First-principles data

1. second intermediate of the Si(OH)₃–NHSiH₃ cluster (modelling silicon nitride) during aqueous cleavage of its Si–N bond by F⁻, 6 further explicit waters, etchant at 1 mol/L, associative path; at this point: adduct: B3LYP-D4/C-PCM length of the Si–N bond to the leaving group 2.034 Å, new-bond length d(Si–F) 1.702 Å, angle subtended at the central atom by the added group and the leaving group 177 deg
2. first intermediate in the aqueous cleavage of the Si-N bond of Si(OSiH3)3-NHSiH3 (a cluster model of silicon oxynitride) by HO2⁻ (keeping its O-O bond), 3 further explicit waters, etchant at 1 mol/L, associative path; at this point: adduct: B3LYP-D4/C-PCM length of the Si–N bond to the leaving group 1.727 Å
3. gas-phase reaction Mo(N(CH3)2)4 + cyclo[NHSiH2NHSiH2] → Mo(NHSiH2NHSiH2N(CH3)2)(N(CH3)2)3, second reactant: a molecular model of a silazane ring of two Si; surface modeled: silicon nitride: ωB97X-D3(BJ) (remark: a structure keeps a stray imaginary mode) internuclear distance of the reacting Si–N bond in the second reactant 1.73 Å, Mayer bond order of the reacting Si-N bond in the second reactant 1.05, Hirshfeld partial charge on Si at the reaction site of the second reactant 0.42 e
4. the reactant complex of the gas-phase ligand exchange Sc(N(CH3)2)3 + Si2H6 → ScH(N(CH3)2)2 + CH3N(CH3)SiH2SiH3, singlet: ωB97X-D3(BJ) Si–N distance (bond formed in the reaction) 3.22 Å, Si–N Mayer BO (bond made in the reaction) 0.00
5. third intermediate in the aqueous cleavage of the Si-N bond of Si(NHSiH3)2(OH)-NHSiH3 (a cluster model of silicon nitride) by HF with HCl, 3 further explicit waters, etchant at 1 mol/L, its parts already together, associative path; at this point: adduct: B3LYP-D4/C-PCM length of the Si–N bond to the leaving group 1.856 Å, new-bond length d(Si–F) 1.717 Å, angle subtended at the central atom by the added group and the leaving group 89 deg
6. fourth intermediate in the aqueous cleavage of the Si-N bond of SiF3-N(SiH3)2 (a cluster model of silicon nitride) by acetic acid, 3 further explicit waters, etchant at 1 mol/L, associative path; at this point: adduct: B3LYP-D4/C-PCM length of the Si–N bond to the leaving group 1.957 Å
7. first intermediate formed when HF₂⁻ cleaves the Si-N bond of Si(NH₂)₃-NH₂ (a silicon nitride model cluster) in water, 2 further explicit waters, etchant at 1 mol/L, associative path; at this point: adduct: B3LYP-D4/C-PCM length of the Si–N bond to the leaving group 1.767 Å, new-bond length d(Si–F) 1.729 Å, angle subtended at the central atom by the added group and the leaving group 92 deg
8. the product complex of the gas-phase silylation Sc(N(CH3)2)3 + Si2H6 → Sc(N(CH3)2)2(SiH3) + SiH3N(CH3)2, singlet: ωB97X-D3(BJ) Si–N distance (bond formed in the reaction) 1.78 Å, Si–N Mayer BO (bond made in the reaction) 0.87